According to ωB97M-V//ωB97X-D3(BJ), the gas-phase O-loss channel [LaOBr]⁺ → [LaBr]⁺ + O (remark: not checked against measurements) has a D(0 K) of 4.36 eV.
According to r²SCAN, O_i in low-density a-InGaZnO4 (ρ = 4.75 g/cm³) (peroxide site, bond lengths at q = 0: O(1)–Zn 1.92 Å, O(1)–In 2.20 Å, O(2)–In 2.14 and 2.31 Å) (remark: a learned potential made the glass; not checked against measurements, and a related check on crystals missed; a single hole may be bound too weakly; one site in one model; includes a lasting rearrangement of the glass) has a transition level ε(0/1-) measured down from the CBM of 0.33 eV, a transition level ε(1-/2-) measured down from the CBM of 1.00 eV, a transition level ε(0/1-) measured from the VBM of 1.28 eV and a transition level ε(1-/2-) measured from the VBM of 0.61 eV.
At the transition-state theory on HSE06-D3(BJ)//r2SCAN+rVV10 level, the reaction Hf(MeCp)2Me(OMe) → Hf(MeCp)2(OMe)* + Me* (Hf(MeCp)2Me(OMe) = methoxo(methyl)bis(methylcyclopentadienyl)hafnium) on amorphous TiO2 with 4.1 OH per nm² (1.46 nm² cell, gas at 10 Pa) (remark: r2SCAN+rVV10 missed its lab check on sticking probabilities; a lower path may exist; one patch of a glass that a learned potential made; the product can fall back, so it assumes a further step that takes 1 s; the saddle covers only part of the step; with estimated vibrations) shows a log10 of the net rate per site in s⁻¹ at 150 °C, ignoring competing reactions of 0.6, a log10 of the net rate per site in s⁻¹ at 250 °C, ignoring competing reactions of -1.5, a log10 of the net rate per site in s⁻¹ at 350 °C, ignoring competing reactions of -4.1 and a log10 of the net rate per site in s⁻¹ at 450 °C, ignoring competing reactions of -6.1.
According to optB88-vdW//rev-vdW-DF2, the reaction acac* + H2O* → Hacac* + OH* on Mo(321) (Hacac: acetylacetone (enol), acac: acetylacetonate) (remark: the same calculation in rev-vdW-DF2 missed its lab check) has an activation energy relative to the separately adsorbed reactants of 0.39 eV.
At the harmonic transition-state theory on rev-vdW-DF2 level, the reaction Ru(C6H6)(chd)* → Ru(cyclo[CH2CHCHCHCHCH])(C6H6)* + H* on Ru(0001) precovered with 5.0 O per nm² (1.59 nm² cell, chd: 1,3-cyclohexadiene) (remark: this method missed its lab check on clean surfaces' barriers; may be too fast, as any rise to the separated fragments isn't counted) shows a lg(k_fwd/s⁻¹) at 200 °C of -0.2, a lg(k_fwd/s⁻¹) at 300 °C of 2.0 and a lg(k_fwd/s⁻¹) at 400 °C of 3.6.
According to rev-vdW-DF2, pseudomorphic Os on Ni(100) (remark: the same calculation in r2SCAN+rVV10 missed its lab check on wetting) has a layer 1 addition energy per atom, relative to the equilibrium bulk metal (negative: wets) of 0.91 eV, an energy per atom to add ML 2, referenced to strain-free bulk metal of 1.14 eV, an energy per atom to add ML 3, referenced to strain-free bulk metal of 0.77 eV, a formation energy of the first monolayer per unit area, from the bulk metal and the bare substrate of 2.37 J m⁻², an average energy per atom to desorb the whole first monolayer as free atoms of 7.81 eV and an overlayer-to-subsurface energy difference per atom, E_sub − E_surf, for the first ML capped by one substrate layer of -0.20 eV.
At the r2SCAN+rVV10 level, polar orthorhombic (Pca21) ZrO2 with Ga on 6.25% of the cation sites and compensating vacancies on 1.56% of the O sites ((111) film at -1% biaxial strain, one quasi-random Zr30Ga2O63 cell) (remark: the polar phase is strongly distorted) shows an ECN of Ga of 4.3, an average bond length lav of Ga of 1.908 Å, an ECN of Zr of 6.5, an average bond length lav of Zr of 2.133 Å, an ECN of O of 3.2 and an average bond length lav of O of 2.119 Å.
According to rev-vdW-DF2, the reaction CH3C(CH)CH* → CH3C(C)CH* + H* on Al/Sc-terminated Al3Sc(111) (remark: not checked against measurements) has a reaction energy at infinite separation of the adsorbed species of 0.48 eV.